Computed values

Calculations on orthorhombic AcCs3O3 in Imma with r2SCAN+rVV10 yield a m_h* (∥ a) of 0.97 m₀, a hole effective mass along the b axis of 1.3 m₀ and a hole effective mass along [001] of 10 m₀.

Calculations on orthorhombic MoZnMgO4 in Imma with r2SCAN+U yield a hole effective mass along the b axis of 1.8 m₀, a hole effective mass along [001] of 1.9 m₀ and a m_h* (∥ a) of 3.3 m₀.

With r2SCAN+U, we obtain for rhombohedral K2MnO6H6 in R-3 a valence-band hole effective mass within the ab plane of 27 m₀ and a hole effective mass along [001] of 22 m₀.

Calculations on trigonal ZrGa5Y3O14 in P321 with r2SCAN meta-GGA yield a valence-band hole effective mass within the ab plane of 33 m₀ and a hole effective mass along [001] of 1.9 m₀.